Crystal	Space group	Case	Theory	Remark	Result
stibnite diantimony trisulfide	-	Sb self-interstitial (Sb_i)	hybrid DFT (HSE06)	-	trap level Et − Ev (+3/+1) 0.94 eV; trap depth Ec − Et (+3/+1) 0.89 eV; trap level Et − Ev (+1/−1) 1.43 eV; trap depth Ec − Et (+1/−1) 0.41 eV
double perovskite TaNdSr2O6	-	O monovacancy (VO), site 4e at 0.18 0.04 0.27, in the growth that favours it most	r²SCAN with HSE06 band edges	further charges may be stable	ΔHf (EF = E_VBM + Eg/2) -0.87 eV
ZnCd2S3 (132) surface	Imm2	terminated by S over Cd2ZnS, from the bulk band edges	DFT (r2SCAN)	-	IP 6.18 eV
Cu4NiSc5 (001) surface	P4/mmm	terminated by Sc over Ni	DFT (r2SCAN)	-	electron work function 3.43 eV
WHoB4 (010) surface	Pbam	terminated by B over B and Ho, from the bulk band edges	hybrid DFT (HSE06)	4f levels left out	IP 4.67 eV
orthorhombic zirconium(IV) molybdate	-	neutral O monovacancy (VO), site 2a at 0 0.72 0.79, O-rich	DFT (r2SCAN)	-	ΔEf 3.62 eV
InAsSe3	Cmc21	In monovacancy (VIn), in the growth that favours it most	r²SCAN+rVV10 with HSE06 band edges	further charges may be stable	ΔHf (EF = E_VBM + Eg/2) 0.60 eV
Ga3Ru (100) surface	P42/mnm	terminated by half a plane of Ga over RuGa2, from the bulk band edges	DFT (r2SCAN)	-	IP 4.79 eV
AuSbO3	C2/m	Cl replacing O (ClO), site 4i at 0.45 0 0.68, in equilibrium with the phases into which the crystal would decompose	r²SCAN with HSE06 band edges	further charges may be stable; The perfect crystal gains by a distortion that a defect or a carrier set off in another calculation, so it is probably unstable at 0 K, and these numbers are for the undistorted form	formation energy (charge 0, Fermi level at VBM) 2.96 eV
double perovskite barium magnesium tungstate	Fm-3m	interstitial H atom (H_i)	r²SCAN with HSE06 band edges	further charges may be stable	trap level Et − Ev (+1/0) 3.46 eV; trap depth Ec − Et (+1/0) 0.86 eV
monoclinic hafnium(IV) oxide	-	complex formed by Sn replacing Hf and Sn replacing Hf (SnHf–SnHf)	hybrid DFT (HSE06)	some electrons of Sn_Hf–Sn_Hf(-4) may be the host's own; the host may rearrange around Sn_Hf–Sn_Hf(-4)	E_bind (positive means attraction) for (Sn_Hf–Sn_Hf)′′′′ formed from Sn_Hf′′ + Sn_Hf′′ -0.53 eV
calcium carbodiimide (01-12) surface	R-3m	terminated by N over CaC, from the bulk band edges	hybrid DFT (HSE06)	-	IP 5.44 eV
O3-RhNaO2	-	F replacing O (FO)	hybrid DFT (HSE06)	-	trap level Et − Ev (+1/0) 2.03 eV; trap depth Ec − Et (+1/0) 1.18 eV; trap level Et − Ev (0/−1) 2.46 eV; trap depth Ec − Et (0/−1) 0.76 eV
InPd2Dy2 (100) surface	P4/mbm	terminated by In over Pd and, on the other side, terminated by Pd over Dy	DFT (r2SCAN)	-	average surface energy of the two slab faces 1.34 J m-2; mean tensile surface stress τ (in-plane average) 0.6 N/m
rhombohedral SbI3	R-3	interstitial Li, in equilibrium with the phases into which the crystal would decompose	r²SCAN+rVV10 with HSE06 band edges	further charges may be stable	formation energy (charge +1, Fermi level at VBM) -1.09 eV; formation energy (charge 0, Fermi level at VBM) 0.91 eV; formation energy (charge -1, Fermi level at VBM) 3.73 eV
theta-aluminum(III) oxide	C2/m	complex formed by an interstitial H atom and N replacing O (H_i–N_O)	hybrid DFT (HSE06)	-	E_bind (positive means attraction) for (N_O–H_i)^{••} formed from N_O^{•} + H_i^{•} -0.30 eV; E_bind (positive means attraction) for (N_O–H_i)^{×} formed from N_O′ + H_i^{•} 2.14 eV; E_bind (positive means attraction) for (N_O–H_i)′′ formed from N_O′ + H_i′ -0.78 eV
tin(II) oxide carbodiimide	Pccn	O self-interstitial (O_i)	hybrid DFT (HSE06)	further charges may be stable	trap level Et − Ev (0/−2) 0.83 eV; trap depth Ec − Et (0/−2) 1.17 eV
InTaP2O12S	Cc	Cl replacing O (ClO), site 4a at 0.44 0.45 0.36	hybrid DFT (HSE06)	-	trap level Et − Ev (+1/−1) 4.07 eV; trap depth Ec − Et (+1/−1) 0.97 eV
Al3Os2 (001) surface	I4/mmm	terminated by Al over Os	DFT (r2SCAN)	-	directionally averaged tensile surface stress 2.5 N/m
chalcopyrite CuAlSe2	I-42d	(101) surface, ending in Cu over Se and Cu, from the bulk band edges	hybrid DFT (HSE06)	-	IP 5.80 eV
VP2S6	P1	-	r²SCAN+rVV10	-	layer exfoliation energy 17.0 meV Å⁻²; exfoliation energy 57 meV/atom; exfoliation energy for a more favorable stacking order 17.2 meV Å⁻²; monolayer ionization potential 6.47 eV
BiRbCs2F6 (100) surface	Fm-3m	terminated by half a plane of Cs over F	DFT (r2SCAN)	-	vertical relaxation of surface cesium (negative towards the centre of the slab) -0.68 angstrom
cubic Laves phase Ir2Y (110) surface	-	terminated by Ir over YIr and, on the other side, terminated by YIr over Ir	DFT (r2SCAN)	-	average surface energy of the two slab faces 2.28 J m-2; mean tensile surface stress τ (in-plane average) 1.6 N/m
CsP7	Pbcm	(110) surface, ending in 2 Cs over P, from the bulk band edges	hybrid DFT (HSE06)	-	IP 3.58 eV